Calculated properties

r2SCAN+rVV10 predicts that the 8-formula-unit BaTiO₃ perovskite supercell with 1 Ca substituted for Ba and 1 Hf for Ti (1 SQS cell, unstressed, sp. gr. R3m, a_pc ≤ b_pc ≤ c_pc) (remark: not checked against measurements; includes local shifts around the defects) has a mean polar off-centring of titanium along the a axis of 0.104 Å, an average Ti polar off-centering along b of 0.104 Å and a mean polar displacement Δ_Ti along c of 0.104 Å.
PBEsol predicts that layered perovskite Sr₅Ti₄O₁₃ (Ruddlesden-Popper) with 2 La and 2 Na in place of Sr for every 2 formula units (lowest arrangement found, stress-free, space group Cc, the ideal Ruddlesden-Popper cell's axes a ≤ b) (remark: not checked against measurements; its symmetry isn't settled; includes local shifts around the defects) has a mean polar off-centring of titanium along the a axis of 0.007 Å, an average Ti polar off-centering along b of 0.007 Å and a mean polar displacement Δ_Ti along c of 0.006 Å.
LDA gives the 8-formula-unit CaTiO₃ perovskite supercell with 3 Nd substituted for Ca and 3 Al for Ti (SQS, no configurational averaging, zero stress, space group: P1, pseudocubic axes: a ≤ b ≤ c) (remark: not checked against measurements; the perovskite cell's tilts and polarity may come from its cation order; includes local shifts around the defects) a mean polar off-centring of titanium along the a axis of 0.001 Å, an average Ti polar off-centering along b of 0.020 Å and a mean polar displacement Δ_Ti along c of 0.037 Å.
r2SCAN+rVV10 predicts that zinc- and antimony-doped TiO₂ anatase (2 Zn and 4 Sb in place of titanium in 12 formula units) (lowest arrangement found, stress-free, space group Cc, the ideal anatase cell's axes a ≤ b) (remark: not checked against measurements; includes local shifts around the defects) has a mean polar off-centring of titanium along the a axis of 0.000 Å, an average Ti polar off-centering along b of 0.002 Å, a mean polar displacement Δ_Ti along c of 0.015 Å and an ionic polarisation using formal charges of 2.1 μC cm⁻².
r2SCAN+rVV10 gives a superlattice of alternating (001) layers of perovskite BaTiO₃ and BaSnO₃ (3 and 1 cation planes in turn, stress-free, space group Amm2, pseudocubic axes a ≤ b) (remark: not checked against measurements) a mean polar off-centring of titanium along the a axis of 0.140 Å, an average Ti polar off-centering along b of 0.140 Å and a mean polar displacement Δ_Ti along c of 0.000 Å.
r2SCAN+rVV10 gives perovskite-type BaTiO₃ (commensurate (001) film on LaNiO₃, space group P4mm, indexed on the pseudocubic cell with a ≤ b) (remark: not checked against measurements) a mean polar off-centring of titanium along the a axis of 0.000 Å, an average Ti polar off-centering along b of 0.000 Å and a mean polar displacement Δ_Ti along c of 0.340 Å.
PBEsol predicts that perovskite SrTiO₃ with 6 Sr replaced by Pb in a supercell of 8 formula units (1 SQS cell, unstressed, sp. gr. P4mm, a_pc ≤ b_pc ≤ c_pc) (remark: not checked against measurements; omits the quantum motion that keeps real SrTiO3 non-polar; includes local shifts around the defects) has a mean polar off-centring of titanium along the a axis of 0.000 Å, an average Ti polar off-centering along b of 0.000 Å and a mean polar displacement Δ_Ti along c of 0.275 Å.